Computed values

1. rhombohedral NaPSSe (#160): PET-OMAD-S+D3(BJ) (machine-learned potential) elastic stiffness coefficient c44 34.59 GPa, Poisson's ratio (Voigt–Reuss–Hill average) 0.238, longitudinal wave velocity of the polycrystalline aggregate 5.357 km s⁻¹, vt (polycrystal) 3.140 km s⁻¹, Debye temperature (elastic) 390.0 K
2. cubic F6K2Mn (#225): PBEsol computed bandgap 2.5 eV
3. TaVN2 (Pmm2): LAK computed bandgap 0.0 eV
4. InGa3As2Sb2 (Pm): PET-OMat-S (machine-learned potential) mean atomic volume 29 Å^3/atom
5. monoclinic Ag8KY (#12), (001) in-plane biaxial strain of -3%: MACE-MPA-0 (machine-learned potential) mean atomic volume 23 Å^3/atom
6. tetragonal Al2O6SrZr (#123): TPSS hole effective mass mh* harmonically averaged over directions 0.795 mₑ
7. rhombohedral InO6ScY2 (#146), (10-10) in-plane biaxial strain of -2%: PBEsol conduction-band effective mass 0.48 mₑ
8. orthorhombic GeSi2 (#44), at 2 GPa: PBEsol mean atomic volume 21 Å^3/atom
9. rhombohedral Hf4N5Zr (#166), (010) in-plane biaxial strain of +1%: PBEsol density of states within about 0.2 eV of the Fermi energy 0.310 states/eV per atom, E_strained − E_unstrained 3.887 meV per atom, mean in-plane normal stress in the tension-positive convention 5.331 GPa
10. 4H-Ge (P63/mmc), +1.5% biaxial strain in the (0001) plane: Tersoff (force field) frequency of the lowest Γ-point optical mode (negative values denote imaginary frequencies) 73.18 cm-1
11. Pt3SSe5, sheet: PBE (remark: doubtful) E_vac − E_CBM 4.5 eV
12. cubic Na2NbS6Ta (#225): PET-MAD-S 1.6+D3(BJ) (machine-learned potential) frequency of the lowest Γ-point optical mode (negative values denote imaginary frequencies) -108.9 cm-1